Computed values

* monoclinic K₂HfCl₂I₄ (C2/m), uniaxial [001] strain of +1.2%: PBEsol (remark: without LO-TO splitting) highest-frequency Γ mode without LO–TO splitting 292 cm^-1
* fcc Pt, [001] axis strained by +3%, remaining dimensions unchanged: WC average DOS within approximately ±0.2 eV of the Fermi level 1.890 states/eV per atom, average Fermi velocity 4.074 10⁵ m/s, direction-averaged ωp 8.537 eV, in-plane Drude plasma frequency 8.550 eV, ωp ∥ c 8.510 eV, direction-averaged resistivity scaling figure of merit (ρ0λ) 3.585 10⁻¹⁶ Ω m² [experimental value: unstrained Pt (Fm-3m): plasma energy 5.1 eV, plasma energy 6.6 eV (300 K, infrared Drude fit)]
* rhombohedral SnVS₄ (R3m), in the unit cell of SnMoS₄: r2SCAN+D3(BJ) average DOS within approximately ±0.2 eV of the Fermi level 0.158 states/eV per atom, spin polarization near the Fermi level 54.64 %, largest local spin magnetic moment μ_spin 1.116 μB
* NbNi (P21/m), on the lattice of MoNi: PBEsol+DMFT maximum PM-phase persistent d-shell moment 0.132 μB, largest unscreened (instantaneous) d-shell local moment 1.737 μB, quasiparticle mass enhancement 1/Z 1.237
* 3R-MoSe₂ (R3m), uniaxial [11-20] strain of +1.5%: B1WC calculated smallest direct gap 2.190 eV [experimental value: unstrained MoSe2 (2H, P63/mmc): smallest direct gap 1.6 eV]
* tetragonal Ti₂NiGa (P4/mmm): PBEsol lowest zone-center optical phonon frequency (negative if imaginary) 131.0 cm^-1, phonon-limited basal-plane resistivity at 300 K 28.75 μΩ·cm, phonon contribution to the c-axis resistivity at 300 K 24.24 μΩ·cm, electron-phonon mass enhancement parameter λ 0.376, electron mean free path at 300 K 4.547 nm
* rhombohedral SrIn₃ (R-3m): r2SCAN+D4 average DOS within approximately ±0.2 eV of the Fermi level 0.331 states/eV per atom, average Fermi velocity 7.695 10⁵ m/s
* rhombohedral SrSnSe₂ (R-3m): PBEsol lowest zone-center optical phonon frequency (negative if imaginary) 60.20 cm^-1
* trigonal LaSc₅N₆ (P-3m1): HSE12s+SOC calculated band gap 0.50 eV
* cubic Mn₂CoGe (F-43m): MS-PBEl volume per atom 12.7 Å³/atom
* RbO (Cmce): LDA mean electronic dielectric constant ε∞ 2.849, isotropically averaged refractive index n(λ → ∞) 1.688
* tetragonal Hf₂FeCoAl₈ (I4/mmm): PET-OMat-S (machine-learned potential) lowest zone-center optical phonon frequency (negative if imaginary) 111.7 cm^-1